DFT results

Crystal  Symmetry  Functional  Plasma energy [eV]  √⟨v_F²⟩ [×10⁵ m/s]  Product of electrical resistivity ρ and carrier mean free path λ [×10⁻¹⁶ Ω m²]  Lowest Drude plasma frequency [eV]  Largest intraband plasma frequency [eV]  ρλ product along the best axis [×10⁻¹⁶ Ω m²]
ThSi2  P6/mmm  r2SCAN  5.45  7.50  13.0  4.34  5.93  11.4
hexagonal CuNi₃  No. 187  r2SCAN  6.28  4.57  7.53  5.54  6.61  6.30
monoclinic Al₁₁RhLa  No. 12  r2SCAN  5.40  7.15  13.1  4.25  6.38  9.81
monoclinic GaZn₄Au₂  No. 12  r2SCAN  6.62  10.6  12.5  6.00  6.93  11.4
Ba2NiIr  R3m  r²SCAN+rVV10  2.23  4.36  45.3  1.52  2.51  34.7
monoclinic Ba₄SbBr₃  No. 13  r²SCAN+rVV10  2.93  5.16  30.9  2.55  3.31  25.3
tetragonal AlCa₂Si₂  No. 127  r2SCAN  3.54  5.02  21.8  3.13  3.73  21.3
monoclinic Al₃Mo₂V₄  No. 12  r2SCAN  2.24  1.84  20.4  1.84  2.44  18.3
Zr2CoIr2CuAl2  P-4m2  r2SCAN  3.70  4.12  15.2  3.67  3.71  15.1
trigonal Ga₆Zr₁₀N  No. 162  r2SCAN  2.38  2.14  20.2  1.86  3.18  11.8
tetragonal Cu₂Sr₃O₇  No. 139  r2SCAN  3.49  3.85  19.5  0.94  4.22  13.6
orthorhombic RhVNb₂  No. 40  r2SCAN  3.65  3.83  14.9  3.56  3.80  14.0
monoclinic Bi₂Pd₂Ba  No. 11  r²SCAN+rVV10  3.94  5.60  18.9  2.34  4.58  14.4
monoclinic Sc₃Te₂S₂  No. 12  r2SCAN  2.78  4.91  31.9  2.15  3.57  19.9
monoclinic GaNi₂La₄Ge₄  No. 12  r2SCAN  2.25  3.02  32.0  1.83  2.76  23.2
monoclinic AgCuY  No. 12  r2SCAN  4.25  5.50  15.7  3.34  4.85  11.8